First-principles data

formula  space group  system  functional  remark  result
dititanium nitride  P42/mnm  Cu diffusing by the vacancy mechanism, Ti-substitutional, in a pair with V_Ti, rich limits at Δμ_i = 0 or zero vacancy formation energy, whichever is reached first, without other compounds  optB86b-vdW on r2SCAN geometries  the same calculation in r2SCAN missed its lab check; diffusion in real samples may be far faster  Q with thermal equilibrium vacancies (Ti-rich limit) 5.75 eV; Q with thermal equilibrium vacancies (N-rich limit) 3.58 eV
elementary step MoO2Br2* + SiH3* → MoO2Br* + SiH3Br* on Si-terminated Mo3Si(110)  -  -  RPBE//rev-vdW-DF2  close to its periodic image, so may depend on the cell's size; a lower path, on which other bonds change too, may exist  activation barrier with respect to the separately adsorbed reactants 0.76 eV
O vacancy near the monoclinic-HfO2(001)/amorphous-SiO2 interface  -  2.2 Å into the amorphous SiO2 from interface 1, total charge 0, reaction: among the atoms of Si-Si + a free H atom, a step that breaks Si-Si and Si-O and forms Si-H  r2SCAN+rVV10  one path at one site in one model; the start is hardly a minimum; not checked against measurements  reaction energy ΔE_r (E_FS − E_IS) -1.31 eV
rhodium metal  Fm-3m  Au solute substituting for Rh at the edge dislocation with Burgers vector 1/2⟨110⟩, slip vector 1/2⟨110⟩ on (111), line sense along ⟨112⟩, one defect per 9.3 Å of dislocation length  RPBE on PBEsol geometries  the same calculation in r2SCAN missed its lab check in other metals  defect–dislocation interaction energy, with attraction counted as positive 0.45 eV
Pt atom occupying an W site in amorphous WN  -  averaged over the different sites  PBEsol on r2SCAN geometries  not checked against measurements; a learned potential made the glass; some hops end in hardly any well; some hops don't start from their lowest state; sites were chosen for an easy hop of the host's atom  energy barrier for hopping into an adjacent W vacancy 1.00 eV
an isolated pair of neutral Sn and Te atoms  -  lowest electronic state found, spin-unrestricted  scalar-relativistic r2SCAN  -  ⟨S^2⟩ at 0.35 Å separation 0.00; ⟨S^2⟩ at 0.4 Å separation 0.00; ⟨S^2⟩ at 0.45 Å separation 0.00; ⟨S^2⟩ at 0.5 Å separation 0.00; ⟨S^2⟩ at 0.6 Å separation 2.86; ⟨S^2⟩ at 0.7 Å separation 6.01
clean Pt(111) vs. amorphous SiO2 with 4.1 OH/nm²  -  initial uptake of tetrakis(dimethylamido)molybdenum with no inhibitor, p_precursor = 10 Pa  transition-state theory on optB88-vdW//r2SCAN+rVV10 (no better than guessing on published processes)  r2SCAN+rVV10 missed its lab check on sticking probabilities; first steps on ideal surfaces, not a film's selectivity; one patch of a glass that a learned potential made; the slab has a lower form; this approach missed its lab check on selectivity; uptake on Pt(111) may be too high; uptake on SiO2 may be too high  log10 of the uptake rate ratio of Pt(111) to SiO2 at 150 °C 0.0; log10 of the uptake rate ratio of Pt(111) to SiO2 at 250 °C 0.0; log10 of the uptake rate ratio of Pt(111) to SiO2 at 350 °C 0.0
activated complex in the gas-phase protolytic reaction between CrO2Cl2 and HCOOH that yields CrO2(HCOO)Cl and HCl  -  on the singlet surface  ωB97X-D3(BJ)  -  bond-forming H···Cl distance 1.43 Å; MBO of the forming H–Cl bond 0.67
the gas-phase dissociative electron attachment e⁻ + Ga(CH2SiMe3)Cl2 → GaCl2⁻ + CH2SiMe3  -  -  B2GP-PLYP-D3(BJ)//ωB97X-D3(BJ)  not checked against measurements  minimum energy thermochemically required for the reaction at 0 K 0.29 eV
atomistic model 2 of the all-amorphous SiO2-on-InGaZnO4 stack  -  O atom (bonded to 3 Si at 1.75 to 1.88 Å; 4.6 Å from the defect's centre; 4.8 Å into the amorphous SiO2 from the interface) at an O vacancy (charge +2; 4.4 Å into the amorphous SiO2 from the interface) in a stack  HSE  one small model of the interface; not converged with the cell's size  ground-state IAO charge of O -0.84 e
Cl⁻ production by DEA to gas-phase AlCl(OH2) with Al(OH2) as the neutral fragment  -  -  CCSD(T)//ωB97X-D3(BJ)  not checked against measurements; a structure keeps a stray imaginary mode  minimum energy thermochemically required for the reaction at 0 K 1.61 eV
zinc-blende Si0.5Ge0.5  -  Cu_Si, an ordered alloy, charge 0, spin 1/2, about Cs symmetry, nucleus: Si with 4 Ge at 2.39 to 2.41 Å, 6.04 Å from the atom with the most spin, mean of 2 alike  HSE  not the lowest state that a search found; not HSE06's ground state; probably depends on the cell's size; a mean over unlike nuclei or directions; sensitive to the k-mesh; rough, as it's sensitive to the k-mesh; the isotropic part lacks core polarization  ²⁹Si principal hyperfine coupling constant (smallest in magnitude) -5.92 MHz; intermediate-magnitude principal value of the ²⁹Si hyperfine tensor -6.13 MHz; silicon-29 hyperfine interaction along the principal axis of strongest coupling -15.5 MHz